DFT results

1. C15 NaPt2: optB88-vdW (remark: doubtful) DOS near EF (about ±0.2 eV) 0.415 states/eV per atom
2. SnSb [P4/mmm, #123], under uniaxial strain of +1.5% in the [110] direction: PBE+D3(BJ) DOS near EF (about ±0.2 eV) 0.534 states/eV per atom, E(ε) − E(0) 0.183 meV per atom, tension-positive uniaxial stress 0.169 GPa
3. Ir2NiCoAl4 [Cmmm, #65]: GGA-PBE DOS near EF (about ±0.2 eV) 0.406 states/eV per atom
4. PdAu2Bi [P3m1], at 8 GPa: revTPSS DOS near EF (about ±0.2 eV) 0.340 states/eV per atom
5. B31 NiSi: r²SCAN DOS near EF (about ±0.2 eV) 0.259 states/eV per atom
6. FeAu2Cu [C2/m, #12], at p = 3 GPa: GGA-PBEsol DOS near EF (about ±0.2 eV) 0.702 states/eV per atom, spin polarisation of the electronic states near the Fermi level -62.53 %, max. atomic spin moment ms 2.834 μ_B
7. ScCu2PS2 [I4/mmm], -2% uniaxial strain along [100]: optB86b-vdW DOS near EF (about ±0.2 eV) 0.722 states/eV per atom
8. Ir4Ni2Ge3 [Amm2, #38]: SCAN DOS near EF (about ±0.2 eV) 0.632 states/eV per atom
9. WHfSe2Te2 [P-6m2, #187], lattice parameters set to WMoSe2Te2 values: rev-vdW-DF2 DOS near EF (about ±0.2 eV) 0.688 states/eV per atom
10. LaPd2 [P6/mmm, #191], (0001) biaxial strain, ε = +2%: PBEsol+SOC DOS near EF (about ±0.2 eV) 0.593 states/eV per atom, average vF 4.112 10⁵ m/s
11. beta-tin Si [I41/amd, #141]: rSCAN DOS near EF (about ±0.2 eV) 0.338 states/eV per atom, average vF 13.12 10⁵ m/s
12. LiVNBr [P-6m2], at 6 GPa: PBE+D3(BJ) DOS near EF (about ±0.2 eV) 0.447 states/eV per atom, spin polarisation of the electronic states near the Fermi level -10.36 %, max. atomic spin moment ms 0.771 μ_B
13. Sr2HfRuO6 [C2/m, #12], (100) biaxial strain, ε = -1%: GGA-PBEsol DOS near EF (about ±0.2 eV) 0.265 states/eV per atom, spin polarisation of the electronic states near the Fermi level -90.69 %, max. atomic spin moment ms 1.378 μ_B, E(ε) − E(0) 3.692 meV per atom, direction-averaged in-plane stress σip (positive for tension) -4.479 GPa
14. AlB2-type VB2 [P6/mmm]: GGA-PBE DOS near EF (about ±0.2 eV) 0.412 states/eV per atom, average vF 4.815 10⁵ m/s, direction-averaged Drude plasma frequency 5.993 eV, intraband plasma energy for polarisation parallel to the basal plane 5.691 eV, free-carrier plasma energy in the c direction 6.555 eV, directionally averaged resistivity–mean free path product 7.204 10⁻¹⁶ Ω m²
15. LiSnSb [Cmc21, #36], lattice parameters set to LiZnSb values: GGA-PBEsol DOS near EF (about ±0.2 eV) 0.296 states/eV per atom
16. WMoN2 [P3m1, #156], (11-20) biaxial strain, ε∥ = +1.5%, ε⊥ = 0: AM05 DOS near EF (about ±0.2 eV) 0.677 states/eV per atom, E(ε) − E(0) 12.41 meV per atom, direction-averaged in-plane stress σip (positive for tension) 10.71 GPa
17. Nb2WMo2 [C2/m], +1.2% uniaxial strain along [010]: GGA-PBEsol DOS near EF (about ±0.2 eV) 0.531 states/eV per atom, E(ε) − E(0) 1.542 meV per atom, tension-positive uniaxial stress 2.852 GPa
18. WMoSe6 [P4mm, #99]: r²SCAN (remark: doubtful) DOS near EF (about ±0.2 eV) 0.277 states/eV per atom
19. CaTl2Si2 [P4mm, #99], (110) biaxial strain, ε = +0.5%: GGA-PBEsol (remark: doubtful) DOS near EF (about ±0.2 eV) 0.237 states/eV per atom
20. PtNiSi2 [P4mm, #99], ε = +3% along [100], all other strain components zero: GGA-PBEsol DOS near EF (about ±0.2 eV) 0.276 states/eV per atom, average vF 5.507 10⁵ m/s, E(ε) − E(0) 7.633 meV per atom, tension-positive uniaxial stress 6.200 GPa
21. BaSn2PAs [P4mm, #99]: BLYP DOS near EF (about ±0.2 eV) 0.504 states/eV per atom
22. PbSnAs2 [R3m]: GGA-PBE DOS near EF (about ±0.2 eV) 0.510 states/eV per atom
23. NdLaSe6, sheet: LDA (remark: doubtful) DOS near EF (about ±0.2 eV) 0.264 states/eV per atom, spin polarisation of the electronic states near the Fermi level 9.09 %
24. PdPtSe2 [P-3m1, #164]: GGA-PBE DOS near EF (about ±0.2 eV) 0.505 states/eV per atom, G_VRH 9.82 GPa, Young's modulus E in the Hill approximation 28.65 GPa, second-order elastic constant C11 131.3 GPa, second-order elastic constant C12 114.2 GPa, second-order elastic constant C13 94.12 GPa